r2SCAN ΔSCF on r2SCAN+rVV10 geometries gives a surface Ni atom (bonded to 4 Si, and to N and Ta of the adsorbate; 0.4 Å above the adsorbate-free surface's top heavy atom) beside reacted Ta(NMe2)5 (split into C8H24N4Ta (on Ni and Si) and C2H6N (on Ni and Si)) on bare NiSi(010), in the setting Pnma, whose b is the shortest axis (coverage 0.44 per nm²) (remark: its lab check passed, but had no case like this; the thin slab distorts; the surface is metastable, as it has a lower form; other products may be lower) a core-level Ni 2p3/2 binding-energy shift (relative to the substrate's own line) of -0.56 eV, an initial-state part of the Ni 2p3/2 shift (relative to the substrate's own line) of -0.47 eV and a final-state (screening) part of the Ni 2p3/2 shift (relative to the substrate's own line) of -0.09 eV.